crystal & symmetry & method & width of hyperbolic range [eV] & mean interband ε2 from 800 to 2500 nm \\
\hline
Mg$_7$Zn$_2$Ga$_2$ & C2/m & r²SCAN & 0.00 & 79 \\
PtAgAu4 & Cmc21 & r²SCAN & 0.00 & 25 \\
Y$_5$Ga$_2$Bi & I4/mcm & r²SCAN & 0.00 & 24 \\
Sc3PdAuIn3 & P-6 & r²SCAN & 0.00 & 40 \\
Y$_6$C$_3$Cl$_5$ & C2/m & r²SCAN & 0.79 & 0.70 \\
BaPdInSi2 & I4mm & r²SCAN & 0.00 & 55 \\
BaPt$_2$Cu & R-3m & r²SCAN & 0.78 & 13 \\
Y$_2$Au$_3$Ga$_4$Al & P-4m2 & r²SCAN & 0.00 & 25 \\